{"compound": "CdBa₂S₃", "space_group": "Pnma, No. 62", "method": "a fit to the RPA's screening (on r2SCAN's bands)", "range-separation parameter [Å⁻¹]": 1.25}
{"compound": "chalcopyrite SnBeAs₂", "method": "a fit to the RPA's screening (on r2SCAN's bands)", "range-separation parameter [Å⁻¹]": 1.20}